DFT results

At the r²SCAN level, tetragonal UNF [P4/nmm] shows a calculated electronic band gap of 0.52 eV.